| compound | case | functional | remark | (+1/-1) CTL below the CBM (minimum-energy site for each charge, hydridic H only at -1) [eV] | energy separation E<sub>C</sub> − E<sub>T</sub> for the +1/-1 transition between the lowest-energy sites of the two charge states [eV] |
|---|---|---|---|---|---|
| hydrogen interstitial (H_i) in low-density amorphous InGaZnO<sub>4</sub>, density 5.24 g/cc | 168-atom sample no. 8 | HISS | a learned potential made the glass; not checked against measurements | -0.51 | -0.37 |